Computed values

Ni-Cu compound Ni$_3$Cu (Pm$\bar{3}$m)
functional: r2SCAN
shear modulus: 88.1 GPa
Young's modulus: 231 GPa
Poisson ratio: 0.31
density: 9.30 g/cm³
hydrostatic bulk modulus: 206 GPa
universal anisotropy index: 1.3

Mg-Rh-In compound Mg$_3$RhIn (Cmcm)
functional: r2SCAN
shear modulus: 28.5 GPa
Young's modulus: 75.4 GPa
Poisson ratio: 0.32
density: 4.95 g/cm³
hydrostatic bulk modulus: 69.5 GPa
universal anisotropy index: 1.4

Hf-Zr-Nb compound HfZr$_3$Nb$_8$ (R3m)
functional: r2SCAN
shear modulus: 25.8 GPa
Young's modulus: 73.1 GPa
Poisson ratio: 0.42
density: 8.24 g/cm³
hydrostatic bulk modulus: 143 GPa
universal anisotropy index: 0.02

Ti$_3$C$_2$S (P6$_3$/mmc)
functional: r2SCAN
shear modulus: 156 GPa
Young's modulus: 374 GPa
Poisson ratio: 0.20
density: 4.73 g/cm³
hydrostatic bulk modulus: 208 GPa
universal anisotropy index: 0.02

rhodium gallium silicide (Rh$_2$GaSi) (P4/mmm)
functional: r2SCAN
shear modulus: 45.5 GPa
Young's modulus: 127 GPa
Poisson ratio: 0.40
density: 9.49 g/cm³
hydrostatic bulk modulus: 208 GPa
universal anisotropy index: 4.7

Ca2Pt2In (C2/c)
functional: r2SCAN
shear modulus: 31.7 GPa
Young's modulus: 83.5 GPa
Poisson ratio: 0.32
density: 8.58 g/cm³
hydrostatic bulk modulus: 76.1 GPa
universal anisotropy index: 0.24

MgNbNi4 (F-43m)
functional: r2SCAN
shear modulus: 89.5 GPa
Young's modulus: 232 GPa
Poisson ratio: 0.29
density: 7.75 g/cm³
hydrostatic bulk modulus: 187 GPa
universal anisotropy index: 0.24

Pt-Cu-Zn compound Pt$_2$Cu$_3$Zn$_3$ (Pmmm)
functional: r2SCAN
shear modulus: 58.2 GPa
Young's modulus: 157 GPa
Poisson ratio: 0.35
density: 12.3 g/cm³
hydrostatic bulk modulus: 172 GPa
universal anisotropy index: 0.78